DFT results

GaCmTeO6 (space group P-31c) / r²SCAN / energy above the convex hull: 0.0 meV atom⁻¹ / E_coh per atom: 5.04 eV atom⁻¹ / theoretical density: 7.74 g/cm^3 / total moment μ_tot: 0.00 μB per formula unit / SOC-corrected formation energy: -2.137 eV atom⁻¹